Calculated properties

orthorhombic Ga$_{2}$STe$_{2}$ (Imm2), at 4 GPa by HSE12 → calculated smallest valence-to-conduction band gap at the same k-point 2.586 eV